- t-HfO2: HSE06+BSE binding energy of the lowest Q = 0 exciton 0.405 eV, index of refraction at 589 nm (excitons included) 2.249 [measured: HfO2 (phase not stated): refractive index 1.95 (infrared)]
- Ag3Bi (space group No. 59): MACE-MPA-0 (machine-learned potential) min. optical phonon freq. at Γ (imag. as negative) 34.46 cm⁻¹
- sulvanite-type Cu3VTe4: PET-OMAD-S (machine-learned potential) heat of formation -0.17 eV atom⁻¹
- Na5Sn2 (space group No. 166): r2SCAN a-axis lattice constant 5.413 Å, lattice parameter c 22.24 Å, theoretical density 3.111 g cm⁻³, mean distance to the closest neighbouring atom 3.121 Å
- ScAl2 (space group No. 191): RPA@r2SCAN heat of formation -0.48 eV atom⁻¹ [measured: ScAl2 (Fd-3m): formation enthalpy -141.6 kJ/mol (reaction calorimetry)]
- Li8SF6 (space group No. 148): AK13 conduction-band effective mass 1.33 m_e
- VGeAs (space group No. 107): HSE06 electronic density of states near the Fermi level (within about 0.2 eV) 0.201 states/eV per atom, Fermi velocity averaged over the Fermi surface 3.208 10⁵ m/s
- Al2NP (space group No. 115), ε_[100] = -1.6%, uniaxial: PET-OMAD-S (machine-learned potential) V/N 14.7 Å³ per atom
- Ca2Au2AsSb (space group P3m1): r2SCAN V/N 23.9 Å³ per atom
- Ta4RhCu (space group No. 65): MACE-MPA-0 (machine-learned potential) heat of formation -0.07 eV atom⁻¹
- Cs2Mg2Au2Se3S (space group No. 8): r2SCAN average distance between S and its 3 nearest neighbours 2.428 Å, average distance between Se and its 3 nearest neighbours 2.555 Å
- Zn2Y2Cu2As3P (space group Cm), +1% biaxial strain in the (001) plane: r2SCANh+SOC calculated minimum direct band gap 0.650 eV, total energy per atom referenced to zero strain 1.624 meV atom⁻¹, avg. in-plane stress (+ = tension) 1.368 GPa